First-principles data

tetragonal Li2IrPdN in P4/mmm, #123, 193Ir Mössbauer spectrum by DFT-r2SCAN -> quadrupole splitting ΔEQ of Ir -5.46 mm/s, zz component of the Ir electric-field-gradient tensor in its principal axis system -35.4 ×10²¹ V/m², EFG asymmetry parameter η at the Ir site 0.00
monoclinic Al(TeO3)F in P21/c, #14 by DFT-r2SCAN -> hole–LO-phonon Fröhlich coupling αh 4.16, binding energy of the hole polaron 312 meV
Mn3FeIr12 in P4/mmm by r2SCAN + spin-orbit coupling -> magneto-crystalline anisotropy energy density K_MCA -4.43 MJ/m³, anisotropy energy E_ani -1.5 meV per magnetic atom
SbO2F in Cc, interstitial O, in equilibrium with the phases into which the crystal would decompose by r2SCAN with HSE06 band edges -> formation energy E_f of the defect with charge +2 for a Fermi level at the top of the valence band -0.75 eV, formation energy E_f of the defect with charge +1 for a Fermi level at the top of the valence band 1.23 eV, formation energy E_f of the defect with charge -2 for a Fermi level at the top of the valence band 8.04 eV
hexagonal Ba3Fe2IrO9 in P63mc, #186 by DFT-r2SCAN -> magnon stiffness 459 meV Å², exchange stiffness 2.7 pJ/m
monoclinic La4IrAg2 in C2/m, #12 by DFT-r2SCAN -> distance between the nearest lanthanum and iridium atoms 2.79 Å, smallest silver–silver separation d_min 2.86 Å
CaEu(OH)2I2 in Cm by r2SCAN+U -> Curie transition temperature 1.3 K, T_ord (mean field) 1.8 K, ΘCW 1.8 K, width of the magnon spectrum 0.21 meV, magnon stiffness 0.68 meV Å², exchange stiffness 0.01 pJ/m
SbAsS3 in Pnma by HSE06 + spin-orbit coupling -> Seebeck coefficient Sa of the undoped material at 900 K -115 μV K⁻¹
orthorhombic CaFeIr in Imma, #74 by DFT-r2SCAN -> zz component of the Ir electric-field-gradient tensor in its principal axis system -30.4 ×10²¹ V/m², EFG asymmetry parameter η at the Ir site 0.38, magnitude of the Ir quadrupole coupling constant 599 MHz, highest Ir NQR frequency 307 MHz
hexagonal Sr6GaN5 in P63/mcm, #193 by HSE06 + spin-orbit coupling -> thermoelectric power of the undoped crystal at 600 K -897 μV K⁻¹
orthorhombic silicon monoselenide (SiSe) in Cmc21, #36 by r2SCAN+rVV10 and r2SCAN -> polaron-renormalised hole mass 1.3 m_0
orthorhombic Cr2NiRh6 in Fmmm, #69 by r2SCAN + spin-orbit coupling -> magneto-crystalline anisotropy energy density K_MCA 0.50 MJ/m³, anisotropy energy E_ani 0.12 meV per magnetic atom
LaIr4Ge6 in I-42m by DFT-r2SCAN -> magnitude of the Ir quadrupole coupling constant 188 MHz, highest Ir NQR frequency 97.7 MHz
monoclinic NaHgAlCl4 in P21/m, #11 by r2SCAN+rVV10 -> magnitude of the Hg quadrupole coupling constant 19.9 MHz, highest Hg NQR frequency 10.3 MHz
ReO3-type scandium(III) fluoride, Hf on the Sc site (Hf_Sc), Δμ at the growth limit of lowest defect ΔHf by r2SCAN with HSE06 band edges (remark: further charges may be stable) -> defect formation energy at mid-gap -2.52 eV
cubic Nb6InSb in Pm-3, #200 by DFT-r2SCAN -> lowest plasmon excitation energy 19.18 eV
2H-AgGaO2 in P63/mmc by r2SCAN + spin-orbit coupling (remark: The undoped crystal's own electrons and holes change the coefficient by 10 μV/K or more up to 10¹⁸ per cm³ at 900 K, and the second set's often at heavier doping and lower temperature too. Those values hang on the gap, and on giving electrons and holes the same relaxation time. r2SCAN usually makes a gap too narrow. HSE06 gives these bands a gap of 2.05 eV) -> electrical conductivity per relaxation time σ/τ of the undoped material at 600 K 0.00026 ×10¹⁸ per Ω m s
amorphous Ni60Hf31Ta9 by DFT-r2SCAN (remark: a learned potential made the glass; the density missed its lab check) -> Young's modulus 110.368 GPa, mean coordination by solid-angle shells 12.000, mean bond length by solid-angle shells 2.727 Å
triclinic C2H3KN8O2 in P-1, #2, electrons by HSE06 + spin-orbit coupling -> highest power factor normalised by the relaxation time at 900 K 9.0 ×10¹⁰ W/(m K² s)
Al4B6O15 in R3, Ni on Al's site, site 3a at 0 0 0, in the growth that favours it most by r2SCAN with HSE06 band edges -> formation energy E_f of the defect with charge +1 for a Fermi level at the top of the valence band -0.65 eV, formation energy E_f of the defect with charge 0 for a Fermi level at the top of the valence band 0.88 eV
cubic Ra2YPtO6 in Fm-3m, #225 by DFT-HSE06 -> computed electronic band gap 0.55 eV
Sr5V3O12F in P63/m, Gd on Sr's site, site 6h at 0.01 0.25 0.25, in the growth that favours it most by r2SCAN with HSE06 band edges (remark: further charges may be stable) -> defect formation energy at mid-gap -0.74 eV
LaMg2NbN4 in Pmn21, Nb on Mg's site, in the growth that favours it most by r2SCAN with HSE06 band edges -> formation energy E_f of the defect with charge +3 for a Fermi level at the top of the valence band -4.68 eV, formation energy E_f of the defect with charge +2 for a Fermi level at the top of the valence band -2.32 eV, formation energy E_f of the defect with charge +1 for a Fermi level at the top of the valence band 0.21 eV, formation energy E_f of the defect with charge 0 for a Fermi level at the top of the valence band 3.18 eV, formation energy E_f of the defect with charge -1 for a Fermi level at the top of the valence band 6.45 eV, formation energy E_f of the defect with charge -2 for a Fermi level at the top of the valence band 9.99 eV
orthorhombic Y4AuInO in Cmcm, #63, 197Au Mössbauer spectrum by DFT-r2SCAN -> quadrupole splitting ΔEQ of Au 5.04 mm/s, zz component of the Au electric-field-gradient tensor in its principal axis system 47.5 ×10²¹ V/m², EFG asymmetry parameter η at the Au site 0.05